crystal, system, method, remark, result
"thermal IrSi ALD on IrSi(011) (Si termination, b < a < c) with IrCl3 as the precursor and SiCl4 followed by H2 as co-reactants", "doses: 10 Pa for 2 s then 100 Pa for 10 s then 100 Pa for 10 s, with 5 s purges", a mean-field microkinetic model on RPBE//rev-vdW-DF2 (worse than guessing on published processes), "this model missed its lab check; growth from the precursor alone may be false; some by-products' volatility is assumed; saturation is unsure, as dense layers rebuild the surface; unlimited, CVD-like growth from an endless supply of gas, off the film's composition", net Ir growth per cycle (400 °C) 84000 atoms/nm²; net Si growth per cycle (400 °C) 0.00 atoms/nm²
"a single Ru adatom at an A step (with a square microfacet), with In in every third site of its edge, of Ru(0001)", -, transition-state theory on r²SCAN+rVV10 with PBEsol's prefactor, "this method missed its lab check on barriers; the adatom is metastable, as it's lower once it enters or rearranges the surface; the slab's magnetism may be an artefact; the added element's arrangement is assumed", rate per path of descending the step by a hop (25 °C) 0.075 s⁻¹; rate per path of descending the step by a hop (100 °C) 44 s⁻¹; rate per path of descending the step by a hop (250 °C) 63000 s⁻¹; rate per path of descending the step by a hop (400 °C) 3.5e+06 s⁻¹
amorphous InGaZnO4 with a low mass density of 5.53 g cm⁻³, "O atom (bonded to 2 In, 1 Ga and 1 Zn; 3.04 Å from the defect) at an O vacancy (charge +2; the missing O was bonded to 2 In, 1 Ga and 1 Zn; nearest metals Ga at 2.0 Å, Zn at 2.0 Å, In at 2.2 Å, In at 2.7 Å and In at 2.8 Å)", r²SCAN, such values missed their lab check; a learned potential made the glass, quadrupole coupling C_Q of ¹⁷O -2.68 MHz; field-gradient asymmetry η 0.79
fluorinated β-phase Ga2O3(010) with 11.6 F per square nanometre, "ligand transfer F* + AlCl(CH3)2 → Cl* + AlF(CH3)2, which hands Cl to a top Ga atom (originally bonded to 3 F and 2 O; already with 1 Cl in place of as many F), surface unit cell of 1.37 nm²", RPBE//r²SCAN+rVV10, "not checked against measurements; other bonds change too; the ligand ends on another atom; the surface is metastable, as it has a lower form", reaction energy (from the separated reactants to the separated products) -0.40 eV; desorption energy of the gaseous product 0.27 eV